Calculated properties

With r²SCAN, we obtain for an O atom (bonded to 1 In, 1 Ga and 1 Zn at 1.88 to 2.21 Å) in amorphous InGaZnO_x (In/Ga/Zn molar ratio 1/3/2) (defect-free, quenched sample 6) (remark: such values missed their lab check; a learned potential made the glass) a NQCC C_Q for ¹⁷O of -3.63 MHz and a quadrupolar asymmetry parameter ηQ of 0.42.
Calculations on Nb_6 cluster on monolayer MoSe₂ (lowest form found, unreacted with the surface) with r2SCAN+rVV10 (remark: this method missed its lab check) yield a −E_form per atom of the adsorbed cluster, relative to isolated adatoms (positive = stable) of 2.25 eV, an energy cost of splitting off one atom as an isolated adatom of 3.17 eV, an E_form per atom (vs. bulk metal) of 2.34 eV, a cohesive energy per atom of the adsorbed cluster, including its bonding to the surface, vs. free atoms (positive = bound) of 4.42 eV and a fragmentation energy into adsorbed clusters of 3 and 3 atoms of 4.30 eV.
With r²SCAN, we obtain for vacancy-mediated Bi diffusion in ZrSi₂ (space group Cmcm, No. 63) (on Si's site, paired with a vacancy of Si, axes c < a < b) (remark: not checked against measurements; activation energies built on it missed their lab check) a migration energy along [100] of 1.06 eV, an upper bound on the migration barrier within the (010) plane of 1.08 eV, an upper bound on the 3D migration barrier of 2.74 eV and an E_saddle,max (solute hops) − E_min (solute–vacancy pair) of 0.45 eV.
With r²SCAN, we obtain for diffusion of the pair of substitutional Cr and a vacancy on Ni sites in bulk CsCl-type NiAl (remark: not checked against measurements) a migration energy of 2.91 eV.
With RPBE + harmonic transition-state theory on rescaled r2SCAN geometries and vibrations, we obtain for migration of the N interstitial in Ti₂AlC (space group P6₃/mmc, No. 194) (in the fastest direction, within the (001) plane, under 1 bar each of NH3 and H2, as if the solution stayed dilute and no compound formed) (remark: not checked against measurements; reaching this path from the most stable site may cost more; beyond the dilute limit, so only a formal value) a log₁₀ of the permeability Φ (atoms m⁻¹ s⁻¹) at 100 °C of 11.4, a log₁₀ of the permeability Φ (atoms m⁻¹ s⁻¹) at 400 °C of 17.0 and a log₁₀ of the permeability Φ (atoms m⁻¹ s⁻¹) at 800 °C of 19.8.
Calculations on solute Ti atoms in NiSi₂ (space group Fm3̄m, No. 225) (rich limits set by the pure elements or spontaneous vacancies, ignoring other compounds) with RPBE on r2SCAN geometries (remark: not checked against measurements; this route is in doubt) yield a Ni-rich equilibrium activation enthalpy of interstitial diffusion, with its most stable site as the zero of energy of 4.81 eV and a Si-rich equilibrium activation enthalpy of interstitial diffusion, with its most stable site as the zero of energy of 4.35 eV.
Calculations on the Ca_Al–N_O complex in α-Al₂O₃ (charge -1, spin 1/2, about C1 symmetry, nucleus: Ca with 5 O at 2.07 to 2.29 Å and 1 N at 2.31 Å, part of the defect, 2.31 Å from the atom with the most spin) with r2SCAN on HSE06 geometries (remark: the isotropic part lacks core polarization) yield an isotropic hyperfine coupling constant a_iso of ⁴³Ca of -16.2 MHz and an anisotropic ⁴³Ca hyperfine constant b (A∥ = a + 2b) of -4.69 MHz.
With HSE06, we obtain for N_B in zinc-blende BN (charge +1, spin 1/2, about C3v symmetry, nucleus: B with 4 N at 1.55 to 1.57 Å, 3.79 Å from the atom with the most spin, mean of 3 alike) (remark: in a test radical the isotropic part was over 25% off the all-electron value) a boron-11 hyperfine tensor eigenvalue closest to zero of 2.74 MHz, a principal ¹¹B hyperfine coupling constant with the second-largest absolute value of 2.76 MHz, a principal ¹¹B hyperfine coupling constant with the largest absolute value of 4.89 MHz and a core-polarization correction to the ¹¹B Fermi-contact hyperfine coupling of -0.38 MHz.
Calculations on an ordered monolayer of the carboxylic acid C5H10O2 (R-COOH → RCOO* + ½ H2, R = butyl) on clean Pt(111) (5 molecules per nm², 1 per cell) with BEEF-vdW on rev-vdW-DF2 geometries (remark: not checked against measurements) yield a monolayer formation energy per molecule from the uncoated substrate and the vapor (negative values favorable) of -0.14 eV and a work function of the surface without the monolayer of 5.92 eV.
With optB88-vdW//rev-vdW-DF2, we obtain for the reaction Hf(cyclo[C(CH2)CHCHCHCH])(MeCp)* → Hf(MeCp)* + cyclo[C(CH2)CHCHCHCH]* on Si-terminated HfSi(210) (axes b < c < a) (remark: the same calculation in rev-vdW-DF2 missed its lab check; an adsorbate's ring lies on the surface, and has nearly left its metal) a reaction barrier measured from the adsorbed reactant of 0.80 eV.
Calculations on manganese-doped InP (F-43m) with a dopant concentration of 6.1×10²⁰ atoms/cm³ (3.12% of the indium replaced) (periodic array of neutral dopants, at the undoped r2SCAN+rVV10 lattice, site symmetry -43m, no spin-orbit coupling) with TASK on r2SCAN geometries (remark: the same calculation in HSE06 missed its lab check) yield a rigid-band blue shift of the absorption edge of the undoped host at the same hole density of 0.329 eV, a Drude effective mass for an equal density of holes in the rigid bands of the undoped host of 0.497 mₑ and an unscreened plasmon energy of the undoped host at matched hole density in the rigid-band approximation (RBA) of 1.30 eV.
With optB88-vdW//rev-vdW-DF2, we obtain for the step in which adsorbed Ti(CH₃)Cl₃ and adsorbed SiI₃ react to give adsorbed Ti(CH₃)Cl₂ and adsorbed SiClI₃ on Si/Ti-terminated Ti₅Si₃(0001) (remark: this method puts whole depositions too far uphill; the program warned about an electronic state; an adsorbed state has a lower form, perhaps behind a barrier; a pose with a barely broken bond is lower) an energy of reaction with all species adsorbed separately of 1.52 eV.
With HISS + one-dimensional multiphonon theory with HSE06 coupling, we obtain for Ruᵢ in GaAs (net spin 1 μB at charge +1 and 2 μB at charge 0) (remark: from an extrapolated curve; other routes probably dominate; such values missed their lab check badly, and real capture can be far faster) a direct NMP hole capture cross section, 300 K, charge state 0 of 1.6e-22 cm².
With ωB97M-V//ωB97X-D3(BJ), we obtain for the gas-phase dissociative electron attachment e⁻ + AsH(NEt2)2 → As(NEt2)2 + H⁻ (remark: not checked against measurements) a minimum energy thermochemically required for the reaction at 0 K of 2.06 eV.
Calculations on a freestanding Hf₀.₅Zr₀.₅O₂ membrane with (001) faces and 6 cation layers, derived from the monoclinic P21/c polymorph (Hf and Zr in alternate planes, 2×1 cell, bare, doped with 1 Ca for Hf and 1 O vacancy per 53 Å² cell, dopants in the second cation layer at the face with the lower vacuum level before doping) with r2SCAN on r2SCAN+rVV10 geometries (remark: the same calculation in r2SCAN+rVV10 missed its lab check) yield an energy change on moving Ca from the film's middle to the site, negative if favorable of -0.480 eV per Ca.
Calculations on N-on-O substitution near the SiO₂/polar GaN interfaces (1.2 Å into the amorphous SiO2 from interface 2, the N face, (000-1), of GaN against SiO2, at a site bonded to 2 Si) with r²SCAN (remark: one site in one model; a metastable level in HSE06; the same calculation in HSE06 missed its lab check) yield a (0/-1) charge transition level above the VBM of GaN of 1.23 eV.